crystal & system & theory & remark & energy per atom referenced to form 1 in space group P63mc [meV atom⁻¹] \\
\hline
4H-SiC & started as P63mc (form 2) & LDA & - & -0.16 \\
4H-ZnS & started as P63mc (form 2) & WC & doubtful: the k-mesh, or the interpolation on it, may be too coarse & 0.24 \\